r2SCAN+rVV10 with HSE06 band edges run on film of Ag(001) on Y2Si2O7(111) finished: n-type Schottky barrier = 2.53 eV
a dielectric-dependent hybrid + SOC run on LaInO3/SrSnO3 heterostructure (substrate: SrSnO3(001)) (remark: this method failed a lab check: barrier for electrons) finished: conduction band offset of the second layer with respect to the first layer = -1.39 eV
r2SCAN+rVV10 run on tetragonal WSi2(001)/cubic TiN(100) interface finished: work of separation (WoS) = 1.65 J/m2, shortest interfacial contact distance = 1.83 Å, contact potential difference V_CPD = 1.85 eV
r2SCAN+rVV10 with HSE06 band edges run on tetragonal AlInP2(001) [zincblende (100)]/cubic Ar(100) stack finished: valence band offset of the film with respect to the substrate = 5.69 eV, conduction band offset of the film with respect to the substrate = -2.53 eV
r2SCAN+rVV10 run on cubic PbTiO3(100)/cubic BaSnO3(110) interface, fit 2 finished: work of separation (WoS) = 2.02 J/m2, shortest interfacial contact distance = 1.84 Å, interface dipole potential step ΔV = -0.593 eV
r2SCAN+rVV10 run on I4/mmm Ba2ZnN2(001) on F-43m CdS(100) finished: work of separation (WoS) = 1.19 J/m2, shortest interfacial contact distance = 2.16 Å, interface dipole potential step ΔV = -2.48 eV
r2SCAN+rVV10 with HSE06 band edges run on rhombohedral RbNdO2(10-14)/cubic GaP(110) stack (remark: 4f levels left out) finished: valence band offset of the film with respect to the substrate = -1.20 eV, conduction band offset of the film with respect to the substrate = 1.38 eV
r2SCAN+rVV10 run on δ-NbN(100)/TiSi2(001) (Cmcm) interface, fit 2 finished: work of separation (WoS) = 1.86 J/m2, shortest interfacial contact distance = 2.16 Å, contact potential difference V_CPD = -1.34 eV
r2SCAN+rVV10 with HSE06 band edges run on I-42d CuInSe2(110) on Fm-3m GeTe(110) finished: valence band offset of the film with respect to the substrate = -0.830 eV, conduction band offset of the film with respect to the substrate = -0.370 eV
r2SCAN+rVV10 with HSE06 band edges run on LaOI/GaTe bilayer finished: conduction band offset of the top layer with respect to the bottom layer = 1.02 eV
r2SCAN run on Mn3FeSi4 in R3 finished: modulus of rigidity = 113 GPa, modulus of elasticity = 282 GPa
HSE06 + SOC run on GaSb0.1875As0.8125/Ga0.625In0.375P heterostructure (substrate: GaAs(001)) finished: conduction band offset of the second layer with respect to the first layer = 0.234 eV, valence band offset of the first layer with respect to the second layer = 0.728 eV, calculated E_g(first layer) = 0.989 eV, calculated E_g(second layer) = 1.95 eV
r2SCAN+rVV10 with HSE06 band edges run on F-43m GaP(110) on Fm-3m PbSe(110) finished: valence band offset of the film with respect to the substrate = -0.195 eV, conduction band offset of the film with respect to the substrate = 1.71 eV
r2SCAN+rVV10 run on cubic CdTe(110)/chalcopyrite AgInTe2(110) interface finished: work of separation (WoS) = 0.739 J/m2, shortest interfacial contact distance = 2.76 Å, interface dipole potential step ΔV = -0.0860 eV
r2SCAN+rVV10 run on cubic YP(100)/cubic Si(100) interface (remark: this method failed a lab check: work of separation) finished: work of separation (WoS) = 1.25 J/m2
r2SCAN+rVV10 run on P21/c HfO2(11-1) on F-43m InSb(100) finished: work of separation (WoS) = 0.523 J/m2, shortest interfacial contact distance = 2.30 Å, interface dipole potential step ΔV = -0.547 eV
r2SCAN+rVV10 run on fcc Ag(111)/hexagonal ScAl3C3(0001) interface (remark: this method failed a lab check: work of separation) finished: work of separation (WoS) = 1.35 J/m2
r2SCAN+rVV10 run on cubic Si(111)/monoclinic NiPS3(001) interface finished: shortest interfacial contact distance = 2.29 Å
r2SCAN+rVV10 run on Fm-3m NbN(100) on P-3m1 HfSe2(0001) finished: shortest interfacial contact distance = 2.79 Å, interface dipole potential step ΔV = -2.06 eV
r2SCAN+rVV10 run on Fm-3m Al(110) on Cmc21 ZrGeTe4(010) finished: shortest interfacial contact distance = 2.57 Å, interface dipole potential step ΔV = -0.503 eV
r2SCAN+rVV10 run on HfSeS/W0.25Mo0.75Te2 bilayer finished: interlayer adhesion energy = 15.4 meV Å⁻², d_int = 3.60 Å, potential step due to the interface dipole = 0.112 eV
dielectric-dependent PBE0 run on amorphous Sc0.9Ti0.1O1.55 on 4H-SiC (remark: a learned potential made the glass) finished: calculated band-gap energy of the gate insulator = 5.87 eV
r2SCAN+rVV10 run on Y5ZrN6 in C2/m finished: adhesion energy per unit area on GaN(10−10) at the r²SCAN+rVV10 level = 1.62 J/m2
r2SCAN+rVV10 run on fcc Cu(110)/monoclinic ZrS3(001) interface finished: shortest interfacial contact distance = 2.22 Å, interface dipole potential step ΔV = -0.694 eV
r2SCAN with HSE06 band edges run on film of WZr on amorphous HfSiO4 (remark: a learned potential made the glass; doubtful) finished: p-type Schottky barrier = 4.87 eV
r2SCAN+rVV10 run on Mo(110) on VC(001) (rock salt structure) finished: interfacial cleavage energy = 4.23 J/m2, work of adhesion (limited to the metal's work of cohesion) = 4.23 J/m2, θ_c = 75.3 deg, metal–substrate distance = 1.46 Å
r2SCAN+rVV10 with HSE06 band edges run on trigonal ZrSe2(0001)/TiO2(110) (P4_2/mnm) stack finished: valence band offset of the film with respect to the substrate = 2.19 eV, conduction band offset of the film with respect to the substrate = -0.341 eV
r2SCAN+rVV10 with HSE06 band edges run on trigonal MgI2(0001)/monoclinic Te2O5(001) stack finished: valence band offset of the film with respect to the substrate = 1.49 eV, conduction band offset of the film with respect to the substrate = 2.29 eV
r2SCAN+rVV10 run on P-3m1 ZrTe2(0001) on Pbcm TlF(001) finished: shortest interfacial contact distance = 3.49 Å, interface dipole potential step ΔV = -0.0706 eV
r2SCAN+rVV10 with HSE06 band edges run on rhombohedral NaYS2(10-14)/cubic GaAs(100) stack finished: valence band offset of the film with respect to the substrate = -2.25 eV, conduction band offset of the film with respect to the substrate = -0.370 eV
r2SCAN+rVV10 with HSE06 band edges run on spinel ZnAl2S4(110)/zinc-blende BeTe(110) stack finished: valence band offset of the film with respect to the substrate = -2.21 eV, conduction band offset of the film with respect to the substrate = -1.18 eV
r2SCAN+rVV10 run on Fm-3m Au(111) on R-3m CuGaO2(11-20), fit 3 finished: shortest interfacial contact distance = 2.50 Å, interface dipole potential step ΔV = 0.626 eV